Calculated properties

Formula & Symmetry & Case & Theory & Remark & Isotropic ²⁹Si hyperfine coupling a [MHz] & Axial ²⁹Si hyperfine coupling b (A∥ = a + 2b) [MHz] \\
\hline
4H-carborundum & P6_3mc, hexagonal & nearest-neighbor P_Si–Ti_Si pair, 4H polytype, charge 0, spin 1/2, on the quasi-cubic site of Si and the quasi-cubic site of Si, about C1 symmetry, nucleus: Si with 4 C at 1.84 to 1.91 Å, 3.02 Å from the atom with the most spin & r2SCAN on HSE06 geometries & the isotropic part lacks core polarization & -37.4 & -0.74 \\